DFT-PBEsol gives the Ti_La defect in LaO₂ [Immm] (1 in 10) a calculated widest band gap in the vicinity of the Fermi level of 1.270 eV and a calculated energy of the lowest unoccupied state relative to the highest occupied state of 0.078 eV.
DFT-r2SCAN predicts that the neutral Heᵢ defect in Cr₃N [P312] (24-atom cell) has a maximum change in position of a host atom of 0.294 Å.
DFT-r2SCAN predicts that Cu₃Au₅ (110) [P4/mmm] (8.0 Å film) has a surface energy γ of 1.25 J m⁻².
DFT (LDA) predicts that the neutral V_Ti defect in Al₂IrRu₃Ti₂ [P4/mmm] (32-atom cell) has a density of states within about 0.4 eV of the Fermi energy of 0.564 states/eV per atom.
WC predicts that a neutral Se vacancy (next to 5 Ca and 1 Sc) in CaScSe2 [P4/nmm] (32-atom cell) has a density of states within about 0.4 eV of the Fermi energy of 0.429 states/eV per atom.
DFT-PBEsol gives CdPb₂SeTe₂ (112̄0) [P3m1] (8.7 Å film) a surface energy γ of 0.27 J m⁻².
PET-OMat-S (machine-learned potential) gives CoRh₂Ti [C2/m] an average volume per atom of 13.4 Å³ per atom.
HSE12s gives Cu₂Au₄Sr₃ (001) [C2/m] (8.4 Å film) (remark: doubtful: it includes the strain energy of another functional's geometry) a surface energy γ of 0.55 J m⁻².